Calculated properties

SeS2 (space group C2) was studied in r2SCAN and r2SCAN+rVV10, where its highest polar LO phonon frequency equals 461 1/cm.
Sr4MgSi2N6 (space group Fddd, No. 70) was studied in r2SCAN, where its highest polar LO phonon frequency equals 927 1/cm.
Within r2SCAN, La2Si2O7 (space group P2_1/c, No. 14) is found to have a highest polar LO phonon frequency of 1082 1/cm.
SrZrGe2O7 (space group C2, No. 5) was studied in r2SCAN, where its highest polar LO phonon frequency equals 884 1/cm.
Within r2SCAN, Zr2Pd2InBi (space group I-42d, No. 122) is found to have a highest polar LO phonon frequency of 206 1/cm.
Within r2SCAN and r2SCAN+rVV10, BaSn2Te3 (space group P-3m1) is found to have a highest polar LO phonon frequency of 144 1/cm.
Within r2SCAN, SiPN3 (space group P2_1, No. 4) is found to have a highest polar LO phonon frequency of 1485 1/cm.
Sr2Sn (space group Pnma) was studied in r2SCAN, where its highest polar LO phonon frequency equals 148 1/cm.
Within r2SCAN, YS2 (space group P2_1/c, No. 14) is found to have a highest polar LO phonon frequency of 319 1/cm.
Within r2SCAN, Ga4SnO7 (space group Pmn2_1, No. 31) is found to have a highest polar LO phonon frequency of 839 1/cm.
Within r2SCAN, CaTi5O11 (space group Pnma, No. 62) is found to have a highest polar LO phonon frequency of 922 1/cm.
SrNi2V2O8 (space group I41cd) was studied in r2SCAN+U and HSE06, where its highest polar LO phonon frequency equals 925 1/cm.
Within r2SCAN+U and HSE06, Cs2KTiF6 (space group Immm, No. 71) is found to have a highest polar LO phonon frequency of 561 1/cm.
Within r2SCAN and r2SCAN+rVV10, spinel Dy2CdS4 is found to have a highest polar LO phonon frequency of 327 1/cm.
Within r2SCAN, ordered In0.5Ga1.5O3 (space group P-1, No. 2) is found to have a highest polar LO phonon frequency of 779 1/cm.
NaNO (space group P21/c) was studied in r2SCAN, where its highest polar LO phonon frequency equals 1380 1/cm.